Simulation summary

Within PBEsol on HSE06 geometries, P on Si's site next to a vacancy of Si in 4H-SiC [P63mc] (4H polytype, charge 0, spin 3/2, on the hexagonal site of Si and the quasi-cubic site of Si, about Cs symmetry, nucleus: Si with 4 C at 1.83 to 1.91 Å, 1.83 Å from the atom with the most spin) is found to have a Voronoi spin population of the atom of 0.015 electrons. The S-C pair (S$_{\mathrm{Si}}$–C$_{\mathrm{Si}}$) in silicon (charge +1, spin 1/2, about C3v symmetry, nucleus: Si with 4 Si at 2.35 to 2.36 Å, 4.01 Å from the atom with the most spin, mean of 3 alike) was studied in DD-PBE0 on HSE06 geometries (remark: sensitive to the k-mesh), where its Voronoi spin population of the atom equals 0.002 electrons. B at an interstitial site in monoclinic hafnium oxide [P2$_1$/c] (charge 0, spin 1/2, about C1 symmetry, nucleus: Hf with 7 O at 2.10 to 2.21 Å and 1 B at 2.36 Å, 2.36 Å from the atom with the most spin) was studied in HSE06 hybrid DFT (remark: this charge is never the stable one), where its Voronoi spin population of the atom equals 0.220 electrons, its integrated s spin density inside the atomic PAW sphere equals 0.001 electrons, its integrated p spin density inside the atomic PAW sphere equals 0.004 electrons and its d-orbital spin population in the atom's PAW sphere equals 0.205 electrons. Within PBEsol on HSE06 geometries, a N-on-Si antisite in beta-silicon nitride (charge 0, spin 1/2, about C1 symmetry, nucleus: Si with 4 N at 1.72 to 1.79 Å, 2.76 Å from the atom with the most spin) is found to have a Voronoi spin population of the atom of 0.010 electrons.